Calculated properties

compound & system & theory & remark & net Ru growth per cycle (200 °C) [atoms/nm²] \\
\hline
thermal ALD of Ru on Ru(10-15) using Ru(DMPD)(EtCp) followed by O2 & doses: 10 Pa for 2 s then 100 Pa for 10 s, with 5 s purges, dmpd: 2,4-dimethylpentadienyl & a mean-field microkinetic model on RPBE//rev-vdW-DF2 (worse than guessing on published processes) & this model missed its lab check; every site acts as a step edge in the model; the precursor already loosens a ligand as it lands; the model has no sink for the precursor's carbon, so any that stays limits growth; saturation is unsure, as dense layers rebuild the surface; self-limited growth & 1.1 \\